First-principles data

We ran ωB97M-V//r2SCAN+rVV10 on tricarbonyl(cycloheptatriene)molybdenum adsorbed on a full inhibitor layer of (dimethylamino)trimethylsilane (bound by SiMe3(NMe2) + H* → SiC3H9* + C2H7N; 2.8 per nm²), less one molecule per cell, on amorphous SiO2 with 4.1 OH per nm² (1.45 nm² cell) (remark: not checked against measurements; one patch of a glass that a learned potential made; the slab has a lower form) and found that its adsorption energy of the intact molecule, negative when bound is -0.82 eV.